Computed values

r2SCAN meta-GGA gives Ti₇WRu₆ [R3̄, #148] a crystallographic density Dx of 9.15 g/cm^3, a formation energy ΔEcp relative to the most competing phases of 30 meV per atom, an atomisation energy per atom of 6.31 eV per atom and an electronic DOS g(EF) of 0.40 per eV per atom.

r2SCAN meta-GGA predicts that Ti₃TaO₃N [Amm2, #38] has a crystallographic density Dx of 7.63 g/cm^3, a formation energy ΔEcp relative to the most competing phases of 47 meV per atom, an atomisation energy per atom of 6.85 eV per atom and an electronic DOS g(EF) of 0.10 per eV per atom.

r2SCAN meta-GGA predicts that CaReO4 [I41/amd] has a crystallographic density Dx of 5.40 g/cm^3, a formation energy ΔEcp relative to the most competing phases of 92 meV per atom and an atomisation energy per atom of 5.77 eV per atom.

r2SCAN meta-GGA gives Mg₂Zr₃N₅ [Cmmm, #65] a crystallographic density Dx of 5.67 g/cm^3, a formation energy ΔEcp relative to the most competing phases of 5 meV per atom, an atomisation energy per atom of 6.13 eV per atom and an electronic DOS g(EF) of 0.11 per eV per atom.

r2SCAN meta-GGA predicts that Fe₄GaTe [P6̄2m, #189] has a crystallographic density Dx of 6.90 g/cm^3, a formation energy ΔEcp relative to the most competing phases of 202 meV per atom, an atomisation energy per atom of 3.91 eV per atom and an electronic DOS g(EF) of 0.61 per eV per atom.

r2SCAN+rVV10 predicts that RbCdBO₃ [P2₁3, #198] has a crystallographic density Dx of 4.34 g/cm^3, a formation energy ΔEcp relative to the most competing phases of 27 meV per atom and an atomisation energy per atom of 4.90 eV per atom.

r2SCAN meta-GGA gives Ti₃N₂S [P6₃/mmc, #194] a crystallographic density Dx of 5.08 g/cm^3, an atomisation energy per atom of 6.20 eV per atom and an electronic DOS g(EF) of 0.329 per eV per atom.

r2SCAN+U predicts that Ni₃CoO₄ [R3̄m, #166] has a crystallographic density Dx of 6.69 g/cm^3 and a formation energy ΔEcp relative to the most competing phases of 2 meV per atom.

As measured, Al2Si2O7 (metakaolinite) has a density of 2.6 g/cm³ (298 K). r2SCAN meta-GGA predicts that Al2Si2O7 [P-1] has a crystallographic density Dx of 3.22 g/cm^3, a formation energy ΔEcp relative to the most competing phases of 36 meV per atom and an atomisation energy per atom of 6.43 eV per atom.

r2SCAN+rVV10 predicts that Rh2Ga3As4 [P-4m2] (no spin) has a crystallographic density Dx of 6.43 g/cm^3, an atomisation energy per atom of 3.94 eV per atom and an electronic DOS g(EF) of 0.573 per eV per atom.

r2SCAN meta-GGA gives Al3Ge2 [P4132] a crystallographic density Dx of 4.13 g/cm^3, a formation energy ΔEcp relative to the most competing phases of 296 meV per atom, an atomisation energy per atom of 3.41 eV per atom and an electronic DOS g(EF) of 0.40 per eV per atom.

r2SCAN meta-GGA predicts that SrW₄Re₂N₉ [Amm2, #38] has a crystallographic density Dx of 11.15 g/cm^3, a formation energy ΔEcp relative to the most competing phases of 83 meV per atom, an atomisation energy per atom of 6.27 eV per atom and an electronic DOS g(EF) of 0.16 per eV per atom.